According to DFT-HSE06, the complex formed by a Sc atom occupying a Hf lattice site and a La atom occupying a Hf lattice site in monoclinic HfO<sub>2</sub> (charge -1, spin 1/2, about C1 symmetry, nucleus: Hf with 7 O at 2.01 to 2.32 Å, 2.07 Å from the atom with the most spin) (remark: this charge is never the stable one) has a net spin within the atom's Voronoi cell of -0.015 electrons, a s-orbital spin population in the atom's PAW sphere of -0.001 electrons, a l = 1 component of the spin population in the atom's PAW sphere of -0.001 electrons and an integrated d spin density inside the atomic PAW sphere of -0.015 electrons.
At the r²SCAN on HSE06 geometries level, the complex formed by a Ga vacancy and a N atom occupying a P lattice site in zincblende GaP (charge -2, spin 1/2, about C1 symmetry, nucleus: P with 4 Ga at 2.36 to 2.41 Å, 3.96 Å from the atom with the most spin) (remark: the isotropic part lacks core polarization) shows an isotropic component of the phosphorus-31 hyperfine tensor of 47.5 MHz and a ³¹P anisotropic hyperfine coupling constant b (A∥ = a + 2b) of 15.9 MHz.
At the r²SCAN on HSE06 geometries level, Zn on B's site in BN (F-43m) (charge +1, spin 1, about C3v symmetry, nucleus: N with 4 B at 1.55 to 1.57 Å, 2.38 Å from the atom with the most spin, mean of 3 alike) shows a ¹⁴N nuclear quadrupole coupling constant of 0.29 MHz and a net spin within the atom's Voronoi cell of 0.036 electrons.
According to ωB97M-V with measured sublimation enthalpies, the reaction Co(iPr-dad)2(g) + 10 H2(g) → Co(s) + 4 HCN(g) + 12 CH4(g) (iPr-dad: 1,4-diisopropyl-1,4-diazabutadiene) (remark: this method missed its lab check) has a reaction enthalpy at 298 K of -3.96 eV.